1. Sr₃YPt₈ (Cm): r2SCAN+SOC density of states within about 0.4 eV of the Fermi energy 0.574 states/eV per atom
2. HfRhSi (Pnma), V_Hf⁰ center, 24-atom cell: GAM density of states within about 0.4 eV of the Fermi energy 0.643 states/eV per atom
3. Li4Pt3Si (R32), Al substituting for Si, 1 in 4: vdW-DF-C09 density of states within about 0.4 eV of the Fermi energy 0.254 states/eV per atom
4. V3P (I-4), neutral C interstitial, 32-atom cell: hybrid DFT (HSE06) density of states within about 0.4 eV of the Fermi energy 0.498 states/eV per atom
5. Ba₃Ag₈ (Immm), Li_Ag center (site 1 of 4), 1 in 24: r2SCAN+rVV10 density of states within about 0.4 eV of the Fermi energy 0.372 states/eV per atom
6. Nb4B2SnP (P-6m2): SOGGA density of states within about 0.4 eV of the Fermi energy 0.365 states/eV per atom
7. Sc₈TiC₆ (P1), middle pair: hybrid DFT (HSE06) density of states within about 0.4 eV of the Fermi energy 0.518 states/eV per atom
8. Mg₂La₃Ga₉ (C2/m): hybrid DFT (HSE06) density of states within about 0.4 eV of the Fermi energy 0.298 states/eV per atom
9. PtPd₁₄Cu (Amm2), Pt_Pd⁰ center (site 3 of 7), 48-atom cell: r2SCAN+rVV10 density of states within about 0.4 eV of the Fermi energy 1.554 states/eV per atom
10. Hf₂Cr₃Al (R3̄m): DFT (r2SCAN) density of states within about 0.4 eV of the Fermi energy 1.044 states/eV per atom
11. La₃InSn₃ (P1̄), V_La⁰ center (7-fold site), 28-atom cell: DFT-LDA density of states within about 0.4 eV of the Fermi energy 0.661 states/eV per atom
12. La2CuZn4Al3 (P-4m2), neutral Al-on-La antisite, 30-atom cell: hybrid DFT (HSE06) density of states within about 0.4 eV of the Fermi energy 0.344 states/eV per atom
13. Ti₃InS₆ (P3̄m1), Cl_S center (site 1 of 3), 1 in 24: rVV10 density of states within about 0.4 eV of the Fermi energy 0.493 states/eV per atom
14. VMo₅Ge₂ (P4̄m2), Vac_V⁰ center, 32-atom cell: optB88-vdW density of states within about 0.4 eV of the Fermi energy 0.566 states/eV per atom
15. CaLa2Ni4Ga2 (C2/m), Co substituting for Ni (4-fold site), 1 in 12: r2SCAN+rVV10 density of states within about 0.4 eV of the Fermi energy 0.655 states/eV per atom
16. IrCuAl₆ (P4/mmm), V_Al⁰ center (next to 8 Al and 4 Cu), 32-atom cell: HISS density of states within about 0.4 eV of the Fermi energy 0.329 states/eV per atom